DFT results

compound  case  theory  remark  Hf 4f7/2 core ionization energy (relative to the vacuum level of the surface with no adsorbate, calibrated using one experimental peak) [eV]
fluorinated m-HfO2(001) with 7.6 bridging F/nm²  surface Hf atom (bonded to 2 F and 3 O, and to 2 F of the adsorbate; 0.8 Å below the adsorbate-free surface's top heavy atom) beside reacted F2 (split into 2 × F (on Hf)), surface coverage 0.95 nm⁻²  HSE06 ΔSCF on r2SCAN+rVV10 geometries  its lab check passed, but had no case like this; one of several forms of this termination; the surface is metastable, as it has a lower form; its calibration, in a metal, may not carry over; other products may be lower; less sure for a transition metal in a compound  23.41